Calculated properties

alpha-quartz silicon dioxide, complex of a C-for-Si substitution and a C-for-O substitution (C_Si–C_O), most stable configuration of each charge state | DFT (r2SCAN) (remark: the supercell may bias an open shell's anisotropy; not checked against measurements) | lowest principal value of the elastic dipole (positive if it expands the crystal) (charge +1, Fermi level at the valence band top): -14.9 eV | middle principal value of the elastic dipole (positive if it expands the crystal) (charge +1, Fermi level at the valence band top): -2.7 eV | highest principal value of the elastic dipole (positive if it expands the crystal) (charge +1, Fermi level at the valence band top): 7.5 eV
HfO2(-111) (monoclinic, hydroxylated, 2.3 terminal OH nm⁻² + 2.3 bridging OH nm⁻²), C atom (in a molecule with no bond to the surface; bonded to 3 H and C; one of 2 alike) of intact adsorbed Ru(EtCp)2, surface concentration Γ = 0.76 nm⁻² | r²SCAN ΔSCF on r²SCAN+rVV10 geometries (remark: not checked against measurements) | core-level C 1s binding-energy shift (relative to C bonded to 3 H and C in gaseous Ru(EtCp)2): -0.45 eV | initial-state part of the C 1s shift (relative to C bonded to 3 H and C in gaseous Ru(EtCp)2): 0.54 eV | final-state (screening) part of the C 1s shift (relative to C bonded to 3 H and C in gaseous Ru(EtCp)2): -0.99 eV
wurtzite GaN (P63mc), Be on Ga's site next to Mg on Ga's site, charge -1, spin 1/2, about C1 symmetry | PBEsol on HSE06 geometries | net spin on all the Be atoms: 0.00 electrons | net spin on all the Ga atoms: 0.01 electrons | net spin on all the Mg atoms: 0.02 electrons | net spin on all the N atoms: 0.97 electrons
Ru (P63/mmc), Al-Cl pair (Al on Ru's site and Cl off-centre on a vacant Ru site), 96-site supercell | DFT (r2SCAN) | Al-Cl distance (in the most stable configuration found): 3.08 Å
anosovite-type tritantalum pentanitride, interstitial Fe atom (Fe_i) | r²SCAN with HSE06 band edges (remark: a lower state may be missing; less sure for a partly filled d or f shell; a charge may not be stable) | transition level above valence band (+4/+3): 0.62 eV | transition level below conduction band (+4/+3): 1.65 eV | transition level above valence band (+3/+2): 0.75 eV | transition level below conduction band (+3/+2): 1.52 eV
protolytic elimination of HBr from Ti(CH3O)Br3 + CH3OH to form Ti(CH3O)2Br2 in the gas phase | ωB97X-D3(BJ) | reaction entropy at 298 K and 1 bar: -2.2 J/(mol K) | zero-point contribution to the reaction enthalpy: -11.6 kJ/mol
clean (10-10) facet of AlN, ordered monolayer of the phosphonic acid C18H39O3P (R-PO(OH)2 → RPO3H* + H*, R = octadecyl, H* on a surface anion), molecules packed at 3.24 per nm², 1 to a cell | rev-vdW-DF2 (remark: this kind of calculation missed its lab check; protons moved, so the layer isn't quite the equation's product) | monolayer thickness (from the uncoated surface's top atom to the molecules', not counting H): 16.7 Å
amorphous Ga-Zn oxide (Ga:Zn = 1:1), Ga atom (bonded to 4 O at 1.86 to 1.89 Å), defect-free, quenched sample 5 | HSE06 on r²SCAN geometries (remark: such values missed their lab check; a learned potential made the glass; the sign means little, as η is near 1) | quadrupole coupling C_Q of ⁷¹Ga: 12.9 MHz